InPd<sub>4</sub>BiSb<sub>2</sub> (Cm), Imm2 order by HISS => calculated band gap 0.00 eV
LuScCu<sub>2</sub>O<sub>2</sub>Se<sub>2</sub> (P4mm), at 5 GPa by TASK => calculated band gap 1.99 eV
Ba2SiGeTe6 (P1) by HSE06 hybrid DFT => calculated band gap 1.44 eV
SnGeS<sub>3</sub>, freestanding sheet by HSE06@PBE => calculated band gap 2.86 eV
ordered Cd<sub>0.4</sub>Hg<sub>0.2</sub>Zn<sub>0.4</sub>Te (I-4m2) by GW (G0W0 from r2SCAN) => calculated band gap 1.56 eV
TiSnS2Se2 (Cm), -2.4% uniaxial strain along [010] by rVV10 => calculated band gap 0.00 eV
B<sub>2</sub>CO (I-42d) by DFT (PBEsol) => calculated band gap 2.82 eV
Nb<sub>2</sub>BiS<sub>6</sub> (C2/m), -1.5% biaxial strain in the (001) plane, other dimensions held by r2SCAN meta-GGA => calculated band gap 0.00 eV